DFT results

Within DFT (r2SCAN), V₄S₉Br₄ (#129) is found to have a strongest hopping in the frontier d bands of 0.121 eV, a spread of the frontier d orbitals' levels of 0.00 eV, a width W of the frontier d bands of 0.61 eV and a dimensions in which the strong hoppings join the ions of 2.